Calculated properties

GGA-PBEsol run on trigonal Mo4N6TiZr (P-3m1) finished: formation enthalpy = -0.96 eV/atom
r²SCAN run on beta-CdP2 (P43212) finished: formation enthalpy = -0.20 eV/atom
r²SCAN run on monoclinic HfS8Sn2Ti (C2/m) finished: formation enthalpy = -1.02 eV/atom
LDA run on Mn3CoN (R3m) (remark: doubtful: it includes the strain energy of another functional's geometry) finished: formation enthalpy = 0.07 eV/atom